DFT results

ordered Sn0.5Si0.5O2 (space group Cmmm), -1% [001] uniaxial strain; SCAN; volume 9.8 Å³ per atom
NbMoSi4C6 (space group Pmm2); MACE-MPA-0 (machine-learned potential); volume 11.4 Å³ per atom
At1 Bi1 S1 (space group P2_1/m); LDA+SOC; energy of formation -0.28 eV per atom
C1 N5 Ta5 Ti1 (space group P3m1); PBEsol; bulk modulus 334 GPa
Mg2 Se4 Si1 (space group Fd-3m); r2SCAN; energy of formation -0.94 eV per atom
S2 Se3 Sn6 Te1 (space group C2/m); r2SCAN (remark: doubtful: it includes the strain energy of another functional's geometry); energy of formation -0.36 eV per atom
Mg4IrPtAl2 (space group P-6m2); PET-OMat-S (machine-learned potential); energy of formation -0.62 eV per atom
Ge1 La1 Ni1 Zn1 (space group R3m); PET-OMat-S (machine-learned potential) (remark: without LO-TO splitting); top optical phonon 222 cm⁻¹